DFT results

According to r²SCAN, an As vacancy near the interface of Al2O3 on cation-terminated In0.5Ga0.5As(001) (at a depth of 7.9 Å in In0.5Ga0.5As from interface 2 with Al2O3, bottom In0.5Ga0.5As(001) face with cation termination, site with bonds to 2 Ga and 2 In) (remark: one site in one model; one charge is only metastable; the same calculation in HSE06 missed its lab check) has an E(+3/+2) − E_V, with E_V of In0.5Ga0.5As of -0.31 eV, an E(+3/+1) − E_V, with E_V of In0.5Ga0.5As of -0.55 eV, an E(+2/+1) − E_V, with E_V of In0.5Ga0.5As of -0.79 eV, an E(+1/0) − E_V, with E_V of In0.5Ga0.5As of 0.49 eV, an E(+1/-1) − E_V, with E_V of In0.5Ga0.5As of 0.46 eV and an E(0/-1) − E_V, with E_V of In0.5Ga0.5As of 0.43 eV.